DFT results

Sn2GePb5 [Pm] / r²SCAN / density of states within about 0.2 eV of the Fermi level: 0.181 states/eV per atom
Mg2TiTaN4 [P2/m] / HSE06 (remark: doubtful: it includes the strain energy of another functional's geometry) / energy of formation: -1.31 eV/atom
HfNbV2C4 [Pmm2] / SOGGA11 / energy of formation: -0.82 eV/atom
ScCd3AlO6 [R3m] / PBEsol (remark: without LO-TO splitting) / top optical phonon: 689 cm-1
InMnGaF6 [P312] / r²SCAN / energy of formation: -2.64 eV/atom
MgHfNiZn [F-43m] / HSE06 / density of states within about 0.2 eV of the Fermi level: 0.424 states/eV per atom / mean Fermi velocity: 5.092 10⁵ m/s / shear modulus (Hill average): 53.18 GPa / Young's modulus (Hill average): 137.3 GPa / elastic constant C11: 156.0 GPa / elastic constant C12: 86.40 GPa
ScBS3 [C2/m] / PET-OMAD-S (machine-learned potential) (remark: without LO-TO splitting) / top optical phonon: 703 cm-1
ordered ZnS0.25Se0.25Te0.5 [Cm], uniaxial strain ε = +1.5% along [010] / WC / theoretical smallest direct gap: 0.251 eV